According to DFT-PBEsol, orthorhombic GaAlNP [Pmm2] (ε = +1.5% along [100], all other strain components zero) has an energy relative to the unstrained cell of 2.462 meV/atom and a uniaxial stress, positive in tension of 3.589 GPa.

At the MACE-MPA-0 (machine-learned potential) level, PtNiSi2 [Pmn21] (+1.6% biaxial strain in the (100) plane, other dimensions held) shows an energy relative to the unstrained cell of 7.733 meV/atom and a mean in-plane stress, positive in tension of 5.351 GPa.

At the SevenNet-0 (machine-learned potential) level, rhombohedral Ge3Si [R3m] (-2.4% biaxial strain parallel to (11-20)) shows an energy relative to the unstrained cell of 8.072 meV/atom and a mean in-plane stress, positive in tension of -2.491 GPa.

According to PET-OMat-S (machine-learned potential), trigonal SnGe2Si5 [P3m1] (+1.6% biaxial strain parallel to (0001)) has an energy relative to the unstrained cell of 5.576 meV/atom and a mean in-plane stress, positive in tension of 2.338 GPa.

At the DFT-PBEsol level, wurtzite AlP ([1-100] axis strained uniaxially by +1%) shows an energy relative to the unstrained cell of 0.778 meV/atom and a uniaxial stress, positive in tension of 1.198 GPa.

According to PET-OMat-S (machine-learned potential), rhombohedral Ga3AlN4 [R-3m] (+1.5% biaxial strain parallel to (0001), zero out-of-plane strain) has an energy relative to the unstrained cell of 7.398 meV/atom and a mean in-plane stress, positive in tension of 8.156 GPa.

According to PET-OMat-S (machine-learned potential), monoclinic CdZn3STe3 [Pm] (+2% biaxial strain parallel to (001)) has an energy relative to the unstrained cell of 5.133 meV/atom and a mean in-plane stress, positive in tension of 1.394 GPa.

At the MACE-MPA-0 (machine-learned potential) level, Ni (shear strain of +0.75% between the [110] and [001] directions) shows an energy relative to the unstrained cell of 0.262 meV/atom and a shear stress of 1.019 GPa.

According to DFT-r2SCAN, orthorhombic ZnInAlO4 [Imma] (shear strain of +3.38% between the [100] and [001] directions) has an energy relative to the unstrained cell of 4.244 meV/atom and a shear stress of 3.630 GPa.

According to PET-OMAD-S (machine-learned potential), orthorhombic W3MoO12 [Pmm2] ([010] axis strained uniaxially by +0.8%) has an energy relative to the unstrained cell of 0.568 meV/atom and a uniaxial stress, positive in tension of 1.633 GPa.

According to PBE+D3(BJ), orthorhombic WMo2ReS8 [Pmm2] (ε = +1.5% along [001], all other strain components zero) has an energy relative to the unstrained cell of 2.236 meV/atom and a uniaxial stress, positive in tension of 2.806 GPa.

According to CHGNet 0.3.0 (machine-learned potential), In2Te5 [I4/m] (+1.5% uniaxial strain along [001]) has an energy relative to the unstrained cell of 0.226 meV/atom and a uniaxial stress, positive in tension of 0.140 GPa.

According to MEAM (force field), orthorhombic CoFe [Cmm2] (+4.5% biaxial strain parallel to (010)) has an energy relative to the unstrained cell of 49.44 meV/atom and a mean in-plane stress, positive in tension of 13.87 GPa.

According to DFT-PBEsol, TaNbAsP [Imm2] (+3% uniaxial strain along [100], other dimensions held) has an energy relative to the unstrained cell of 14.26 meV/atom and a uniaxial stress, positive in tension of 9.289 GPa.

According to SevenNet-l3i5 (machine-learned potential), trigonal IrCo2 [P-3m1] (-0.8% biaxial strain parallel to (0001)) has an energy relative to the unstrained cell of 3.320 meV/atom and a mean in-plane stress, positive in tension of -5.526 GPa.

According to GFN1-xTB (tight binding), monoclinic Bi3SbTe6 [Pm] ([100] axis strained uniaxially by +1.2%) has an energy relative to the unstrained cell of 0.573 meV/atom and a uniaxial stress, positive in tension of 0.495 GPa.